First-principles data

Compound; Symmetry; Functional; Magnetic moment [μB/atom]; experiment
U3Bi4; I-43d; r²SCAN+rVV10; 0.00; saturation moment per atom 0.686 μB (Th3P4 type)
rhombohedral EuGdSe₂; R-3m, #166; r²SCAN+rVV10; 0.04; -
tetragonal CaScMg; P4/nmm, #129; r2SCAN; 0.00; -
rhombohedral Na₃CoGa₃O₈; R-3m, #166; r²SCAN+U; 0.07; -
monoclinic Ta₂NbS₆; C2/m, #12; r²SCAN+rVV10; 0.00; -
tetragonal PuAuSbH; P4/nmm, #129; r2SCAN; 0.00; -
orthorhombic Ba₅AlRu₂O₁₁; Pnma, #62; r2SCAN; 0.00; -
tetragonal Ti₂Fe₅SiB₂; P4/mbm, #127; r2SCAN; 0.00; -
triclinic Mn₇Fe(PO₄)₁₂; P1, #1; r²SCAN+U; 0.13; -
tetragonal CaFe₂AsP; I4mm, #107; r2SCAN; 0.00; -
monoclinic Zr₂Ti₄Co₃C₃; C2/c, #15; r2SCAN; 0.00; -
orthorhombic LiO₂; Pbca, #61; r2SCAN; 0.00; -
tetragonal Mn₃Fe; I4/mmm, #139; r2SCAN; 1.37; -
Fr2VTeSe2; C2/m; r²SCAN+rVV10; 0.00; -
monoclinic KMnCl₄; C2/c, #15; r²SCAN+U+rVV10; 0.00; -
monoclinic KTlCuBr₄; P2₁/m, #11; r²SCAN+rVV10; 0.00; -
orthorhombic AgCoPaO₄; Imma, #74; r²SCAN+U; 0.00; -
W4Cr2Al3C3; C2/c; r2SCAN; 0.36; -
triclinic C₁₆H₂₄Mn₃N₂₂O₁₀; P-1, #2; r²SCAN+rVV10; 0.00; -
SrMg2RhGa; P4/mmm; r2SCAN; 0.07; -
tetragonal InRuSbO₆; P4₂nm, #102; r2SCAN; 0.00; -
CoNi8Ir2; C2/m; r2SCAN; 0.83; -
trigonal KWTeO₆; P-31c, #163; r2SCAN; 0.00; -
rhombohedral Zn₂FeAl₃O₈; R-3m, #166; r²SCAN+U; 0.00; -